| formula | system | theory | remark | ⁶⁷Zn quadrupole coupling constant (C_Q) [MHz] |
|---|---|---|---|---|
| InGaZnO4 (amorphous, low density, 5.53 g/cm³) | Zn atom (bonded to 4 O; 3.15 Å from the defect) at an O vacancy holding one H (charge +1; as H on metal; the missing O was bonded to 1 Ga and 2 Zn; nearest metals Ga at 1.7 Å, Zn at 2.0 Å, Ga at 3.0 Å, Zn at 3.1 Å and Ga at 3.7 Å) | HSE06 on r²SCAN geometries | such values missed their lab check; a learned potential made the glass | 34.1 |